First-principles data

Q: What does GGA-PBEsol give for SrCaRu2O6 (P4/mmm) (at 8 GPa) (remark: doubtful)?
A: The net magnetic moment is 0.33 μB/atom.

Q: What does LDA give for HgMnTe2 (P-4m2, no. 115) (under biaxial strain of +1.5% in the (001) plane)?
A: The net magnetic moment is 0.00 μB/atom.

Q: What does r²SCAN give for Ca3ScNiO6 (R-3c)?
A: The net magnetic moment is 0.09 μB/atom.

Q: What does LDA (VWN) give for Ru2Co2Cu3Al7 (P4mm) (at 12 GPa)?
A: The net magnetic moment is 0.00 μB/atom.

Q: What does GGA-PBE give for MgCr4Se8 (R3m, no. 160)?
A: The net magnetic moment is 0.78 μB/atom.

Task: estimate the HSE06 result for ordered VS0.5Se1.5 (P3m1, no. 156).
Answer: net magnetic moment 0.33 μB/atom

Task: estimate the r²SCAN result for Nb2VO6 (P42/mnm, no. 136).
Answer: net magnetic moment 0.00 μB/atom

Task: estimate the GGA-PBE result for Mn4PtHg (Pmc21, no. 26).
Answer: net magnetic moment 0.00 μB/atom

Task: estimate the RPBE result for B2 MnHg.
Answer: net magnetic moment 0.00 μB/atom

Task: estimate the LDA result for CoAg3Cu2 (P4mm, no. 99) (pressure: 3 GPa).
Answer: net magnetic moment 0.25 μB/atom

Task: estimate the GGA-PBEsol result for Fe3Co2Ni7 (Pmm2) (+3.6% biaxial strain in the (001) plane, other dimensions held).
Answer: net magnetic moment 1.35 μB/atom

Q: What does GGA-PBEsol give for Ce2RuInO6 (P4/mmm, no. 123) (remark: doubtful)?
A: The net magnetic moment is 0.10 μB/atom.